Computed values

crystal & symmetry & method & result & observed \\
\hline
reidite-type HfO$_4$Si & - & PBE0 & calculated least direct gap 7.66 eV; density 7.73 g/cm³; energy above competing phases 77 meV/atom & density = 7.76 g/cm³ (scheelite type) \\
hexagonal MnO$_4$Tl$_3$ & #173 & r2SCAN+U & magnetic moment 0.2 μB/atom & - \\